First-principles data

[r2SCAN+rVV10 with HSE06 band edges] PbSe(110)/Gd2O3(110) heterostructure (remark: 4f levels left out; this method missed its lab check): band offset CBM(PbSe) − CBM(Gd2O3) = -2.97 eV